GaN(0001) carrying 3 Cl per 4 outermost Ga, one impact of a neutral 25 eV Xe atom, incidence ⊥ surface, Cl 1.42 Å off the incident axis at height 1.8 Å, Ga 0.16 Å off it at depth 0.1 Å, slab T = 0 K, depth from the top host atom (+ below, − above) by r²SCAN molecular dynamics (remark: one trajectory, not a mean) -> instantaneous penetration depth of the projectile at 78.9 fs -1.73 Å, instantaneous penetration depth of the projectile at 87.4 fs -1.49 Å, instantaneous penetration depth of the projectile at 154.3 fs -1.18 Å, instantaneous penetration depth of the projectile at 275 fs -2.71 Å, instantaneous penetration depth of the projectile at 381.7 fs -4.55 Å, instantaneous penetration depth of the projectile at 440.6 fs -5.78 Å